1. an As vacancy near the interface of pseudomorphic In0.5Al0.5As on In0.5Ga0.5As(001), 3.7 Å into the In0.5Ga0.5As from interface 1, at a site bonded to 2 Ga + 2 In: HSE06 hybrid DFT (remark: one site in one model) M_tot (spin) for charge state +3 0.00 μ_B, d(In–In), shortest across the vacancy in the +3 charge state 4.98 Å
2. amorphous In-Ga-Zn oxide (In:Ga:Zn = 2:1:3), O atom (bonded to 3 In and 1 Zn; 2.60 Å from the defect) at an O vacancy holding one H (charge -1; as H on metal; the missing O was bonded to 2 In and 2 Zn; nearest metals Zn at 1.5 Å, In at 1.7 Å, Zn at 2.1 Å, In at 2.5 Å and In at 3.5 Å): HSE06 on r²SCAN geometries (remark: such values missed their lab check; a learned potential made the glass; it may ionize in a larger cell; metals trap two of the electrons, and in HSE06 such forms are almost never as stable as charge +1) electric quadrupole coupling constant C_Q of the O-17 nucleus 2.90 MHz
3. amorphous SiO2 with 4.1 OH per nm², band of the Si-O stretch of OH bonded to Si (one mode per cell) at the reacting site after the step O-H* + SiMe3Cl → O-SiMe2Cl* + CH4, 1.5 nm² cell: rev-vdW-DF2 (remark: such values missed their lab check in r2SCAN+rVV10; one small patch, and a learned potential made the glass; the product may have lower forms; less sure, as it couples to atoms that were held) harmonic vibrational wavenumber ν̃ 888 cm⁻¹
4. the gas-phase ligand exchange ReCl5 + SiH(CH3)3 → ReHCl4 + SiCl(CH3)3: ωB97X-D3(BJ) reacting Re-Cl bond length in reactant 1 2.29 Å, MBO of the reacting Re–Cl bond in reactant 1 1.04, Hirshfeld charge q_Re in reactant 1 0.46 e, Si–H interatomic distance for the bond undergoing reaction in the second reactant 1.49 Å, MBO of the reacting Si–H bond in reactant 2 0.94, silicon partial charge in reactant 2 (Hirshfeld scheme) 0.36 e
5. GaSb (space group F4̄3m), Sb-site Si at the 30° Ga-core Shockley partial, Burgers vector 1/6⟨112⟩, line along ⟨110⟩, glide plane (111), core structure: glide set, with its core atoms paired along the line, one defect per 17.3 Å of line: HSE06 on r²SCAN geometries (remark: the same calculation in r2SCAN missed its lab check in Si; only the best place tried, as it's hardly bound or is repelled; includes the potential of a charged line, which depends on the cell; an electronic state is unsure) defect–dislocation interaction energy at defect charge q = -1, with attraction counted as positive -0.02 eV
6. the reaction Si3H8* → SiH3SiHSiH3* + H* on Si-terminated tetragonal MoSi2(112) precovered with 5.6 I per nm², 1.24 nm² cell: optB88-vdW//rev-vdW-DF2 (remark: the same calculation in rev-vdW-DF2 missed its lab check on clean surfaces' barriers; the barrier may be far too high, as the path may not begin at the reactant's lowest pose; the surface itself rearranges; the layer rearranges into a higher form than its reference, and a lower one may exist; the search may have missed a lower arrangement of the layer) ETS relative to the gas-phase reactant 0.76 eV, difference in gas-referenced transition-state energy between the covered and clean surfaces (covered − clean) 0.94 eV
7. Ru (space group P6₃/mmc), decohesion at a (0001) layer of silver atoms substituting for ruthenium, 3.95 Ag per nm² or 1 per 4 primitive cells of the plane, neutral cell, cut between atomic planes 2.13 Å apart: r2SCAN meta-GGA (remark: not checked against measurements) relaxed work of separation W_sep (both surfaces combined) 4.62 J m-2
8. amorphous indium gallium zinc oxide with an atomic ratio of In:Ga:Zn = 1:2:1, O atom (bonded to 1 Ga and 2 Zn; 2.89 Å from the defect) at an O vacancy (charge 0; the missing O was bonded to 1 In and 2 Ga; nearest metals Ga at 1.5 Å, Ga at 1.8 Å, In at 2.9 Å, In at 2.9 Å and Zn at 3.2 Å): LAK on r²SCAN geometries (remark: such values missed their lab check; a learned potential made the glass) electric quadrupole coupling constant C_Q of the O-17 nucleus 4.80 MHz
9. SiH₃SiHSiH₃ adsorbed on I-precovered (6.5 nm⁻²) Si-terminated TaSi₂(101̄2), 1.53 nm² cell: RPBE//rev-vdW-DF2 (remark: the same calculation in rev-vdW-DF2 missed its lab check on clean surfaces; the surface itself rearranges; the layer rearranges into a higher form than its reference, and a lower one may exist; an adsorbate has partly split; the search may have missed a lower arrangement of the layer) formation energy relative to SiH₄(g) and H₂(g) 2.36 eV
10. otherwise clean Si(001)-2×1, with one Ge atom just under the site, reaction GeH3* → GeH2* + H* (decomposition of an adsorbed fragment; the group's H moves to a surface Si atom that is two bonds from its site) at the two atoms of one dimer (Si-GeH3 and Si-H), 2.36 nm² cell: transition-state theory on rev-vdW-DF2//r²SCAN+rVV10 (remark: r2SCAN+rVV10 missed its lab check on barriers; a lower path may exist; may be too high, as neighbouring dimers tilt alike at a saddle) log10 of k in 1/s for the activated step at a temperature of 400 °C 7.2, log10 of k in 1/s for the activated step at a temperature of 600 °C 8.3, log10 of k in 1/s for the activated step at a temperature of 800 °C 9.0, log10 of k in 1/s for the activated step at a temperature of 1000 °C 9.5
11. a-InZnO (In:Zn = 1:3), Zn atom (bonded to 4 O; 3.37 Å from the defect) at two interstitial H from a split H2 (charge 0; as one H on metal and a hydroxyl; the metals nearest to either H are Zn at 1.6 Å, Zn at 1.7 Å, Zn at 2.5 Å, Zn at 2.5 Å and In at 2.7 Å): r2SCAN meta-GGA (remark: such values missed their lab check; a learned potential made the glass; includes a lasting rearrangement of the glass) C_Q(⁶⁷Zn) 17.8 MHz, quadrupolar asymmetry parameter ηQ 0.74
12. reaction Ti(N(CH3)2)3Cp(g) + 25/8 SiH2I2(g) → TiSi(s) + SiI4(g) + 3 CH3NCH2(g) + 5/2 C2H4(g) + 9/8 SiI2(g) + 17/8 H2(g): CCSD(T) with measured sublimation enthalpies and rev-vdW-DF2's formation energy of the solid enthalpy change of the reaction at 298 K 5.31 eV
13. wurtzite AlN (space group P63mc), Sc on Al's site next to a vacancy of N, charge +2, spin 1/2, about Cs symmetry, nucleus: Al with 3 N at 1.82 to 1.84 Å, 3.25 Å from the atom with the most spin, mean of 2 alike: r²SCAN on HSE06 geometries ²⁷Al quadrupolar coupling constant 22.4 MHz, atomic spin population (Voronoi partitioning) 0.207 electrons
14. Al₃Nb (space group I4/mmm), He diffusing interstitially: RPBE on rescaled r²SCAN geometries (remark: not checked against measurements; one hop wasn't confirmed by a DFT saddle, so a barrier may be higher) activation barrier for 3D migration neglecting zero-point vibrational energy 1.23 eV, energy barrier to diffusion in 3D with zero-point vibrational energy from r2SCAN 1.22 eV
15. ordered AlSb₀.₇₅As₀.₂₅ (space group P4̄3m), Ge(Sb), an ordered alloy, with the pure elements as reservoirs: rev-vdW-DF2 with HSE06 band edges (remark: not checked against measurements) defect formation enthalpy with the Fermi energy at midgap 0.51 eV, stable charge state q at midgap EF -1 e
16. 0.25 ML O(fcc)/Pt(111)-(2×2), C atom (in C5H4N; bonded to N and C, and to O of the surface) of reacted pyridine (split into C5H4N (on O and Pt) and H (on Pt)), coverage 0.94 per nm²: PBEsol ΔSCF on r²SCAN+rVV10 geometries (remark: its lab check passed, but had no case like this; other products may be lower) C 1s binding energy (referenced to the Fermi level, calibrated to one measured line) 286.31 eV